First-principles data

| crystal | space group | case | theory | remark | result | observed |
|---|---|---|---|---|---|---|
| InAs | No. 136 | (001) surface, 8.6 Å film | HSE06 | - | computed E_g (direct) 1.340 eV | bulk InAs (sphalerite, F-43m): band gap 0.36 eV (at Γ) |
| In3GaAl2N6 | No. 5 | substitutional Mg impurity at the Al site (Mg_Al), 1 in 8 | HSE06 | doubtful: a missing or small moment may come from starting with too little spin, or none | energy of substitution 3.65 eV | - |
| YSc4InN6 | No. 6 | neutral vacant N site (Va_N) (next to 1 In and 5 Sc), 24-atom cell, from the pure elements | PBEsol | - | energy of formation 2.83 eV | - |
| Nb5Fe4Si4 | No. 87 | - | PBEsol | - | density of states within about 0.4 eV of the Fermi energy 0.686 states/eV per atom | - |
| Pb2Sn2SSe3 | No. 99 | (110) surface, 6.0 Å film | sX-LDA | - | computed E_g (direct) 1.246 eV | - |
| Ti3MoIr2 | No. 65 | (100) surface, 8.7 Å film | r2SCAN | - | electron work function 4.66 eV | - |
| antiperovskite Ti3AlC | - | substitutional Ta impurity at the Ti site (Ta_Ti), 1 in 24 | BLYP | - | density of states within about 0.4 eV of the Fermi energy 0.741 states/eV per atom | - |
| CsCaInBr6 | No. 149 | - | HSE06 | doubtful | directional harmonic mean hole mass ⟨1/m_h*⟩⁻¹ 5.349 m_e | - |
| Cu8O7 | No. 119 | - | LDA | - | density of states within about 0.4 eV of the Fermi energy 0.633 states/eV per atom; maximum atom-resolved spin moment 0.002 μ_B | - |
| In8AlGaP6Sb4 | No. 5 | - | GW (G₀W₀@r²SCAN) | - | computed band gap 0.61 eV | - |
| IrCo | - | film, in (010) orientation,, about 8 Å thick ({0001} on the underlying hexagonal axes), with Pt for the outermost Co | r2SCAN | doubtful | electron work function 5.48 eV | - |
| delafossite PdCoO2 | No. 166 | substitutional Ca impurity at the Pd site (Ca_Pd), 1 in 7 | PBEsol+DMFT | - | maximum long-time d-shell magnetic moment in the paramagnetic phase 0.112 μ_B; maximum equal-time d-shell moment 1.032 μ_B | - |
| Si4Se3S | No. 5 | - | LDA | doubtful: it relaxed to a cell whose proportions differ from the given one's by over 8% | alloy formation enthalpy from the C2/m parent compounds SiS and SiSe 1.418 meV/atom | - |
| NiCu2Al | No. 119 | (100) surface, 3.6 Å film | PBEsol | - | electron work function 4.53 eV | - |
| YAlCO | R-3m | (11-20) surface, 8.6 Å film | PBEsol | - | ionisation energy 3.37 eV | - |
| Au2Cu2Sn | P4/mbm | - | r²SCAN+SOC | - | density of states within about 0.4 eV of the Fermi energy 0.260 states/eV per atom | - |